First-principles data

hydroxylated monoclinic HfO2(-111), with 2.3 terminal OH and 2.3 bridging OH per nm², C atom (bonded to 3 H and Zn) of intact adsorbed ZnMe2, coverage 0.76 per nm²
functional: r2SCAN ΔSCF on r2SCAN+rVV10 geometries
remark: its lab check passed, but had no case like this
binding energy Eb of the carbon 1s level with respect to the vacuum level of the surface without adsorbates (calibrated to one measured line): 288.43 eV

F-terminated Si(100)-(2×1) (one F per dimer atom), C atom (in C6H18N3Ti; bonded to 3 H and N; one of 6 alike) of reacted Ti(NMe2)4 (split into C6H18FN3Ti (with F from the slab, with no bond to the surface) and C2H6N (on Si)), θ = 0.85 nm⁻²
functional: PBEsol ΔSCF on r2SCAN+rVV10 geometries
remark: its lab check passed, but had no case like this; other products may be lower
binding energy Eb of the carbon 1s level with respect to the vacuum level of the surface without adsorbates (calibrated to one measured line): 291.39 eV

amorphous SiO2 with 4.1 OH per nm², C atom (in a molecule with no bond to the surface; bonded to 3 H and C; one of 3 alike) of intact adsorbed tBuOH, coverage 0.69 per nm²
functional: r2SCAN ΔSCF on r2SCAN+rVV10 geometries
remark: its lab check passed, but had no case like this; one small patch, and a learned potential made the glass; the surface is metastable, as it has a lower form
binding energy Eb of the carbon 1s level with respect to the vacuum level of the surface without adsorbates (calibrated to one measured line): 290.41 eV

Cl-terminated Si₀.₅Ge₀.₅(100)-(2×1) (one Cl per dimer atom), C atom (in C5H5Mg; bonded to H, 2 C and Mg; one of 5 alike) of reacted MgCp2 (turned into C10H10ClMg (with Cl from the slab, on Cl and Si)), θ = 0.82 nm⁻²
functional: HSE06 ΔSCF on r2SCAN+rVV10 geometries
remark: its lab check passed, but had no case like this; one random arrangement of the alloy; other products may be lower
binding energy Eb of the carbon 1s level with respect to the vacuum level of the surface without adsorbates (calibrated to one measured line): 289.41 eV